Simulation summary

* CsYIn2Br6 [R3], substitutional iodine impurity at the bromine site (site 1 of 2), substitution level 1/18: PBEsol lattice parameter along the a axis 8.140 Å, unit-cell edge length c 21.15 Å, mean dopant–nearest-neighbour distance 3.022 Å, change in average atomic volume 1.134 %
* Zr6PdBi2 [P31m]: r2SCAN lattice parameter along the a axis 7.958 Å, unit-cell edge length c 3.732 Å
* AuAgF5 [C2/c], substitutional cadmium impurity at the silver site, substitution level 1/4: r2SCAN+D3(BJ) lattice parameter along the a axis 6.317 Å, b-axis lattice constant 7.377 Å, unit-cell edge length c 8.008 Å, average distance from the dopant site to its 4 nearest neighbors 2.233 Å, change in average atomic volume 1.399 %
* Cu3Ga3Se2Te4 [C2], substitutional nickel impurity at the copper site (site 3 of 3), 8.33% Ni-doped: HSE06 lattice parameter along the a axis 35.55 Å, b-axis lattice constant 5.953 Å, unit-cell edge length c 5.919 Å, average distance from the dopant site to its 4 nearest neighbors 2.547 Å, change in average atomic volume -0.025 %
* PdSnF6 [R-3], substitutional indium impurity at the tin site, substitution level 1/4: r2SCAN lattice parameter along the a axis 5.190 Å, unit-cell edge length c 14.36 Å, average distance from the dopant site to its 6 nearest neighbors 2.089 Å, change in average atomic volume -4.610 %
* Ti3Mo2Ni [P4/mmm], substitutional chromium impurity at the molybdenum site, substitution level 1/8: r2SCAN lattice parameter along the a axis 3.123 Å, unit-cell edge length c 9.176 Å, average distance from the dopant site to its 14 nearest neighbors 2.879 Å, change in average atomic volume -0.215 %
* In5NP2As2 [Cm]: r2SCAN lattice parameter along the a axis 13.58 Å, b-axis lattice constant 4.109 Å, unit-cell edge length c 10.07 Å
* wurtzite zinc sulfide [P63mc], substitutional iridium impurity at the zinc site, substitution level 1/18: r2SCAN lattice parameter along the a axis 3.808 Å, unit-cell edge length c 6.255 Å, average distance from the dopant site to its 4 nearest neighbors 2.362 Å, change in average atomic volume 0.281 %
* WGe2 (tungsten digermanide) [I4/mmm]: r2SCAN lattice parameter along the a axis 3.323 Å, unit-cell edge length c 8.186 Å [measured: a = 3.32, c = 8.192 Å (β, C11b MoSi2-type, high-pressure synthesised phase)]
* Pd9Sn2Bi [P4/mmm]: r2SCAN lattice parameter along the a axis 4.039 Å, unit-cell edge length c 12.07 Å
* BaAu4Bi [F-43m], substitutional platinum impurity at the gold site, substitution level 1/16: r2SCAN lattice parameter along the a axis 8.210 Å, average distance from the dopant site to its 6 nearest neighbors 2.800 Å, change in average atomic volume -0.109 %
* Be2CdSe3 [Cc]: HSE06 lattice parameter along the a axis 6.670 Å, b-axis lattice constant 11.67 Å, unit-cell edge length c 6.602 Å, theoretical density 4.995 g/cm3, mean distance to the closest neighbouring atom 2.292 Å, conventional-cell β 108.1 °
* MgYPd, (001)-oriented film, ~13 Å thick, indexed on the ordered crystal's axes: PBEsol lattice parameter along the a axis 4.169 Å, b-axis lattice constant 7.079 Å, mean distance to the closest neighbouring atom 2.755 Å, geometric thickness (center to center of the outermost atoms) 11.26 Å
* Nb5Mo [P4/mmm], substitutional manganese impurity at the niobium site (site 1 of 3), substitution level 1/20: r2SCAN lattice parameter along the a axis 3.242 Å, unit-cell edge length c 9.837 Å, average distance from the dopant site to its 8 nearest neighbors 2.754 Å, change in average atomic volume -1.723 %
* wurtzite zinc oxide, substitutional tin impurity at the zinc site, substitution level 1/18: r2SCAN lattice parameter along the a axis 3.251 Å, unit-cell edge length c 5.298 Å, average distance from the dopant site to its 4 nearest neighbors 2.180 Å, change in average atomic volume 2.673 %
* hexagonal Mn3Ge [P63/mmc], substitutional tungsten impurity at the germanium site, substitution level 1/6: r2SCAN lattice parameter along the a axis 5.371 Å, unit-cell edge length c 4.370 Å, average distance from the dopant site to its 12 nearest neighbors 2.697 Å, change in average atomic volume -2.894 %
* W2ReO9 [Cmmm], Nb substituting for W, 1 in 4: r2SCAN lattice parameter along the a axis 7.432 Å, b-axis lattice constant 12.74 Å, unit-cell edge length c 3.839 Å, average distance from the dopant site to its 6 nearest neighbors 1.979 Å, change in average atomic volume 1.488 %
* Ti5Al2N3 [R-3m], substitutional zirconium impurity at the titanium site (site 2 of 3), substitution level 1/20: r2SCAN lattice parameter along the a axis 2.992 Å, unit-cell edge length c 48.39 Å, average distance from the dopant site to its 3 nearest neighbors 2.203 Å, change in average atomic volume 1.377 %
* ZrS3 (zirconium trisulfide) [P21/m], substitutional iron impurity at the sulfur site (site 1 of 3), 4.17% Fe-doped: r2SCAN+rVV10 lattice parameter along the a axis 5.131 Å, b-axis lattice constant 3.644 Å, unit-cell edge length c 9.009 Å, mean dopant–nearest-neighbour distance 2.252 Å, change in average atomic volume -0.195 %
* YRu6As4 [P-6m2]: r2SCAN lattice parameter along the a axis 7.126 Å, unit-cell edge length c 3.831 Å
* Sc2Hf2Zr [R-3m]: r2SCAN lattice parameter along the a axis 3.200 Å, unit-cell edge length c 39.55 Å, theoretical density 7.644 g/cm3, mean distance to the closest neighbouring atom 3.152 Å, shortest interatomic distance 3.080 Å
* Cr4Al13Si4 [I-4m2], substitutional arsenic impurity at the silicon site, substitution level 1/8: PBEsol lattice parameter along the a axis 7.664 Å, unit-cell edge length c 10.83 Å, average distance from the dopant site to its 4 nearest neighbors 2.400 Å, change in average atomic volume 0.349 %
* Ta2NbWRu2 [Cmmm]: r2SCAN lattice parameter along the a axis 4.467 Å, b-axis lattice constant 13.56 Å, unit-cell edge length c 3.185 Å, theoretical density 14.48 g/cm3, mean distance to the closest neighbouring atom 2.741 Å, shortest interatomic distance 2.741 Å
* CoNi2Cu4 [Immm]: PBEsol lattice parameter along the a axis 2.468 Å, b-axis lattice constant 3.577 Å, unit-cell edge length c 17.27 Å, theoretical density 9.378 g/cm3, mean distance to the closest neighbouring atom 2.451 Å, mean bond length at the Ni site for 12-fold coordination 2.488 Å
* Zr3MoRh2 [P4/mmm], Ti substituting for Zr (14-fold site), 1 in 12: r2SCAN lattice parameter along the a axis 3.306 Å, unit-cell edge length c 9.729 Å, average distance from the dopant site to its 14 nearest neighbors 3.021 Å, change in average atomic volume -1.269 %
* Al5PSb4 [Cm], substitutional germanium impurity at the phosphorus site, substitution level 1/5: r2SCAN lattice parameter along the a axis 7.378 Å, b-axis lattice constant 21.45 Å, unit-cell edge length c 4.253 Å, average distance from the dopant site to its 4 nearest neighbors 2.474 Å, change in average atomic volume 0.506 %
* AgGaSnS4 [I-4], substitutional bismuth impurity at the tin site, substitution level 1/5: r2SCAN lattice parameter along the a axis 5.791 Å, unit-cell edge length c 10.28 Å, average distance from the dopant site to its 4 nearest neighbors 2.613 Å, change in average atomic volume 1.462 %
* W3Si5C8 [Pm], Ge substituting for C (site 7 of 8), 1 in 16: r2SCAN lattice parameter along the a axis 5.754 Å, b-axis lattice constant 3.140 Å, unit-cell edge length c 10.51 Å, average distance from the dopant site to its 4 nearest neighbors 2.419 Å, change in average atomic volume 4.448 %
* ScVAu4 [P4/mmm], substitutional zinc impurity at the gold site (next to 5 Au, 4 Sc and 1 V), substitution level 1/16: r2SCAN lattice parameter along the a axis 3.475 Å, unit-cell edge length c 8.612 Å, average distance from the dopant site to its 10 nearest neighbors 2.833 Å, change in average atomic volume -0.645 %
* B2 RuAl [Pm-3m], Sb substituting for Al, 12.5% Sb: r2SCAN lattice parameter along the a axis 3.010 Å, average distance from the dopant site to its 8 nearest neighbors 2.628 Å, change in average atomic volume 2.779 %
* HgP2 [P43212]: PBEsol lattice parameter along the a axis 5.252 Å, unit-cell edge length c 19.61 Å, theoretical density 6.449 g/cm3, mean distance to the closest neighbouring atom 2.280 Å, shortest interatomic distance 2.176 Å
* Co3Si7 [Im-3m], substitutional germanium impurity at the silicon site (4-fold site), 7.14% Ge-doped: HSE06 lattice parameter along the a axis 7.895 Å, average distance from the dopant site to its 4 nearest neighbors 2.367 Å, change in average atomic volume 1.007 %